With rev-vdW-DF2//r²SCAN+rVV10, we obtain for the reaction Ru(dmbd)(CO)3 → C9H9O3Ru* + H* (by C-H scission, on the surface's metal atoms; Ru(dmbd)(CO)3 = tricarbonyl(2,3-dimethylbutadiene)ruthenium) on Mo(110), with half a layer of O in threefold hollows (2×1) (1.12 nm² cell) (remark: r2SCAN+rVV10 missed its lab check on barriers) an apparent barrier (transition state vs. separated reactants) of -0.13 eV.